Calculated properties

DFT-PBEsol predicts that In5GaAsP2Sb3 [Pm] has a mean atomic volume of 29.3 A^3/atom.

DFT-PBEsol predicts that Sn3GeSi2N8 [Pm] (at a pressure of 2 GPa) has a mean atomic volume of 13.2 A^3/atom.